First-principles data

| compound | symmetry | theory | net magnetic moment [μB per atom] |
|---|---|---|---|
| Ir1 Ni3 O5 | P21/c | r²SCAN+U | 0.00 |